DFT results

beta-SiC, defect pair of a N-for-C substitution and a Si monovacancy, 3C polytype, charge 0, spin 3/2, about C3v symmetry, nucleus: N with 3 Si at 1.78 Å, part of the defect, 3.45 Å from the atom with the most spin / r2SCAN on HSE06 geometries (remark: a state with opposed spins is lower; not HSE06's ground state; in a test radical the isotropic part was over 25% off the all-electron value) / isotropic ¹⁴N hyperfine coupling a 4.14 MHz / axial ¹⁴N hyperfine coupling b (A∥ = a + 2b) 1.19 MHz
a free-standing (100) film of 8 cation layers cut from tetragonal (P42/nmc) ZrO2, indexed on a 3.6 × 3.6 × 5.2 Å cell, with 1 × (O replaced by 2 F) on each face per 37 Å² cell / r2SCAN+rVV10 (remark: not checked against measurements; it may have no barrier to the lower form; only metastable; the k-mesh can miss a band edge) / electron affinity (from the bulk band edge, mean of both faces) 3.70 eV
the gas-phase reaction Re(CO)5 → Re(CO)4 + CO / PBE0-D3(BJ) / Re-C distance to the leaving ligand in the reactant 1.990 Å / total Wiberg-Mayer bond order to the leaving ligand 0.85 / relaxed force constant of the bond that breaks 274 N/m / Bader charge on the leaving ligand in the reactant -0.24 e / electronic dissociation energy to unrelaxed fragments 254 kJ/mol
amorphous HfO$_{2}$ surface with an OH density of 6.7 nm⁻², reaction O-H* + Ru(tmm)(CO)3 → O-Ru(CO)3(tmm·H)* (Ru(tmm)(CO)3 = tricarbonyl(trimethylenemethane)ruthenium) at a full inhibitor layer of ethanol (bound by EtOH + OH* → C2H5O* + H2O; 5.9 per nm²), less one molecule per cell,, at a gas pressure of 10 Pa, in a 1.19 nm² simulation cell / transition-state theory on optB88-vdW//r2SCAN+rVV10 (remark: not checked against measurements; from a constrained structure, not a true saddle; one patch of a glass that a learned potential made; the product can fall back, so it assumes a further step that takes 1 s; with estimated vibrations) / log10 of the net rate per site in s⁻¹, ignoring competing reactions (150 °C) -28.2 / log10 of the net rate per site in s⁻¹, ignoring competing reactions (250 °C) -25.6 / log10 of the net rate per site in s⁻¹, ignoring competing reactions (350 °C) -23.8